monoclinic zirconium(IV) oxide, (Sc_Zr + Ta_Zr) complex, charge +1, spin 1/2, about C1 symmetry, nucleus: Ta with 7 O at 1.94 to 2.22 Å, part of the defect, 4.83 Å from the atom with the most spin
functional: DD-PBE0 on HSE06 geometries
remark: transition-metal guests' couplings missed their lab check; the isotropic part lacks core polarization
¹⁸¹Ta anisotropic hyperfine parameter b (A∥ = a + 2b): 0.04 MHz

gold dialuminide in Fm-3m, cubic, Zr in solid solution, chemical-potential range limited by precipitation of the pure elements or by vacancies forming spontaneously, without other compounds as competing phases
functional: RPBE on r2SCAN geometries
remark: the same calculation in r2SCAN missed its lab check
activation energy for Al-vacancy-mediated diffusion at equilibrium under Au-rich conditions, referenced to the most stable site: 1.41 eV
activation energy for Al-vacancy-mediated diffusion at equilibrium under Al-rich conditions, referenced to the most stable site: 2.04 eV

amorphous In-Zn oxide (In:Zn = 1:1), Zn atom (neighbours O at 1.88, 1.90 and 1.91 Å; nearest metal Zn at 2.70 Å; 2.88 Å from the defect) at interstitial H (charge +1; as a hydroxyl; nearest metals Zn at 2.5 Å, Zn at 2.5 Å, In at 2.6 Å, Zn at 2.9 Å and Zn at 2.9 Å)
functional: r2SCAN meta-GGA
remark: such values missed their lab check; a learned potential made the glass
⁶⁷Zn quadrupole coupling C_Q (eQV_zz/h): 53.9 MHz
ηQ: 0.09

aluminium nitride, (Mg_Al + O_N) complex, charge +1, spin 1/2, about Cs symmetry, nucleus: Al with 4 N at 1.87 to 1.91 Å, 1.91 Å from the atom with the most spin
functional: r2SCAN on HSE06 geometries
remark: the isotropic part lacks core polarization
²⁷Al isotropic hyperfine coupling constant: -21.1 MHz
axial part b of the aluminum-27 hyperfine interaction (A∥ = A_iso + 2b): 1.01 MHz

formation of SiClCH3* and Cl* from adsorbed SiCl2CH3 on (010)-oriented ScSi with Sc/Si surface termination (Miller indices for c < a < b)
functional: rev-vdW-DF2
remark: this method missed its lab check; no saddle was found on the path; a reactant or product has no intact minimum; further bonds break past the saddle
activation energy along the proposed path, from the adsorbed reactant: 0.00 eV

reaction Si3H8* + I* → SiH3SiH2SiH2* + HI* on Si-terminated NbSi2(10-12) precovered with 5.2 I per nm², slab cell with a surface area of 1.53 nm²
functional: harmonic transition-state theory on RPBE//rev-vdW-DF2
remark: an adsorbed state may be short-lived; the barrier may be too high, as the path starts above the reactants' lowest state; the surface itself rearranges
log10 of the forward rate coefficient in s⁻¹ per surface site at 200 °C, for unit coverages of the reactants: -7.4
log10 of the forward rate coefficient in s⁻¹ per surface site at 300 °C, for unit coverages of the reactants: -4.1
log10 of the forward rate coefficient in s⁻¹ per surface site at 400 °C, for unit coverages of the reactants: -1.7

hydroxylated wurtzite ZnO(0001), with 5.6 bridging OH per nm², C atom (in C4H10In; bonded to 2 H, C and In; one of 2 alike) of the adsorbed product of the step O-H* + InEt3 → O-InEt2* + C2H6, coverage 0.92 per nm²
functional: HSE06 ΔSCF on r2SCAN+rVV10 geometries
remark: not checked against measurements; the slab has an unscreened polarization field; the product may have lower forms
core-level C 1s binding-energy shift (relative to C bonded to 2 H, C and In in gaseous InEt3): -2.00 eV

single Ir adatom at a close-packed step on vicinal Nb(110)
functional: r2SCAN+rVV10
remark: this method missed its lab check on barriers; the adatom is metastable, as it's lower once it enters or rearranges the surface; the program warned about an electronic state; the slab's magnetism may be an artefact
energy barrier for adatom hops across the upper terrace: 0.570 eV
downhill hopping barrier across the step, from the upper edge: 1.575 eV
Ehrlich–Schwoebel barrier for hopping (step-descent saddle energy minus terrace saddle energy): 1.100 eV
energy barrier for an adatom at the upper step edge to descend by exchange with a step-edge atom: 0.352 eV
ES barrier for descent by exchange, E_saddle(step) − E_saddle(terrace): -0.124 eV

SiCl3–Cl bond-breaking step SiCl4* → SiCl3* + Cl* on Si-terminated CoSi2(111) with 3.6 CO nm⁻² preadsorbed, slab cell with a surface area of 1.12 nm²
functional: rev-vdW-DF2
remark: this method missed its lab check on clean surfaces' barriers
ETS − EIS, with the adsorbed reactant as initial state: 1.24 eV
apparent activation energy relative to the gas-phase reactant: 0.78 eV
ETS(covered) − ETS(clean), both relative to the gas phase: 0.12 eV

amorphous GaZnO_x (Ga/Zn = 2/1), Zn atom (bonded to 5 O; 2.90 Å from the defect) at an O vacancy holding two H (charge 0; as two H on metals; the missing O was bonded to 2 Ga and 1 Zn; nearest metals Ga at 1.7 Å, Ga at 1.9 Å, Zn at 2.0 Å, Zn at 3.0 Å and Ga at 3.1 Å)
functional: r2SCAN meta-GGA
remark: not checked against measurements; a learned potential made the glass; with the core hole its sign may differ
Zn 1s binding energy shift without final-state effects, relative to the Zn average in the defect-free film: -0.12 eV
initial-state Zn 1s core-level binding energy shift relative to the same atom in the defect-free structure: 0.00 eV

fcc Rh symmetric tilt Σ5 (210)/[001] GB with Nb solute, area per solute atom of 0.81 nm²
functional: DFT (PBEsol)
remark: the same calculation in r2SCAN missed its lab check
solute segregation energy to the lowest-energy site from a substitutional site in bulk Rh (negative if bound): -0.17 eV

α-quartz silicon(IV) oxide in P3_221, trigonal, (Al_Si + S_O) complex, q = +3
functional: r2SCAN meta-GGA
remark: such values missed their lab check
O 1s binding energy shift relative to defect-free bulk in the initial-state approximation (single atom 3.4 Å from the defect centre): 2.41 eV
initial-state O 1s ΔBE referenced to the defect-free host (1 atom, distance to defect center 3.5 Å, algebraic minimum over 2 nonequivalent sites at that distance): 3.08 eV
O 1s BE(defective) − BE(pristine), initial state only, single atom, higher-valued of 2 kinds of site at 3.5 Å from the defect centre: 4.50 eV
initial-state O 1s ΔBE referenced to the defect-free host (1 atom, distance to defect center 3.6 Å, algebraic minimum over 2 nonequivalent sites at that distance): 2.25 eV
O 1s BE(defective) − BE(pristine), initial state only, single atom, higher-valued of 2 kinds of site at 3.6 Å from the defect centre: 3.14 eV
O 1s binding energy shift relative to defect-free bulk in the initial-state approximation (single atom 3.8 Å from the defect centre): 4.38 eV

alpha-aluminum(III) oxide in R-3c, rhombohedral, (La_Al + Y_Al) complex, charge -1, spin 1/2, about C1 symmetry, nucleus: O with 2 Al at 1.78 to 1.93 Å, 1 Y at 2.08 Å and 1 La at 2.34 Å, 2.08 Å from the atom with the most spin
functional: HSE06 hybrid DFT
¹⁷O A-tensor eigenvalue of smallest magnitude: 2.83 MHz
oxygen-17 hyperfine interaction tensor eigenvalue with the middle absolute value: 3.76 MHz
oxygen-17 hyperfine interaction tensor eigenvalue farthest from zero: -6.86 MHz
core correction A1c to the ¹⁷O Fermi-contact hyperfine coupling: 1.16 MHz

fluorinated monoclinic HfO2(001), with 7.6 bridging F per nm², surface Hf atom (bonded to 4 O and 2 F, and to C of the adsorbate; 1.1 Å below the adsorbate-free surface's top heavy atom) beside intact adsorbed SiMe3(NHSiMe3), coverage 0.95 per nm²
functional: r2SCAN on r2SCAN+rVV10 geometries
remark: one of several forms of this termination; the surface is metastable, as it has a lower form; less sure, as electrons probably drifted into a level that the hole pulls down
net Bader charge of the core-ionized hafnium atom, core-hole charge included: 2.78 e

amorphous In-Ga oxide (In:Ga = 1:5), O atom (neighbours Ga at 1.88 Å (which has 4 O), Ga at 1.92 Å (4 O), In at 2.25 Å (5 O); H at 2.25 Å; 2.25 Å from the defect) at interstitial H (charge -1; as H on metal; nearest metals Ga at 1.7 Å, In at 1.8 Å, Ga at 2.3 Å, In at 2.8 Å and Ga at 3.6 Å)
functional: LAK on r2SCAN geometries
remark: such values missed their lab check; a learned potential made the glass; usually not the lowest form at this charge
nuclear quadrupole coupling constant C_Q of ¹⁷O: 6.13 MHz
ηQ: 0.14

interstitial Cl in amorphous Ga-Zn oxide (Ga:Zn = 1:1), mean over sites
functional: DD-PBE0
remark: a learned potential made the glass; not checked against measurements; a lower hop is often missed; one hop doesn't show how mobile it is
minimum Cl jump barrier, charge state -1: 1.34 eV